Calculated properties

Compound & Space group & System & Method & Remark & Result \\
\hline
Nb₅Si₃ (pentaniobium trisilicide) & I4/mcm, no. 140 & - & G0W0 from r²SCAN & - & lifetime of electrons at 2 eV by G0W0 8.2 fs; inelastic mean free path of electrons at 2 eV by G0W0 1.9 nm; inelastic mean free path of electrons at 5 eV by G0W0 0.5 nm; lifetime of holes at 2 eV by G0W0 11.1 fs; inelastic mean free path of holes at 2 eV by G0W0 1.9 nm \\
NaP₃ & C222₁, no. 20 & - & r2SCAN meta-GGA & - & bulk modulus 22 GPa \\
MgNi₃O₇ & P-1, no. 2 & (001) slab, spin polarisation off & r2SCAN meta-GGA & - & ionization energy 6.2 eV \\
BaY₂Au₂ZnSb₄ & I-42d, no. 122 & - & r2SCAN meta-GGA & - & volume 26 Å³/atom \\
WAlP₂S & P-3m1, no. 164 & - & rev-vdW-DF2 & - & net moment 0.0 μB/atom \\
OsIrAl₂ & Fm-3m, no. 225 & (311) slab & r2SCAN meta-GGA & - & surface energy 3.0 J/m2 \\
KMgHF2 & Pmma & - & HSE06 hybrid DFT & - & theoretical least direct gap 6.16 eV \\
Pt2HgSb & Pbcm & (120) surface & r2SCAN meta-GGA & - & surface energy 0.8 J/m2 \\
Al₂B₅ & C2/m, no. 12 & - & isotropic Eliashberg theory in r²SCAN & - & superconducting temperature by isotropic Eliashberg theory in r2SCAN, with any correction for spin-orbit coupling 0.9 K \\
Sr2Hf3O8 & C2/m & - & r2SCAN meta-GGA & - & net moment 0.0 μB/atom \\
Bi₈SiF₆ & I4mm, no. 107 & (114) slab & r2SCAN meta-GGA & perhaps lowered by a distortion & surface energy 0.0 J/m2 \\
Sr₆Ca₂ScO₉ & P-31m, no. 162 & (2-1-11) slab & r2SCAN meta-GGA & - & surface energy 0.6 J/m2 \\